* ferroelectric NbLiO3, (11-20) slab, 7.8 Å thick: HSE06@PBE ionization potential 8.4 eV
* HfSnS3 [Pnma], (010) slab, 7.4 Å thick: LDA ionization potential 6.1 eV
* Sn2ZrS6, sheet: SCAN ionization potential 7.0 eV
* ordered Ga0.5Al0.5N [P3m1], (11-20) slab, 7.8 Å thick: LDA ionization potential 5.9 eV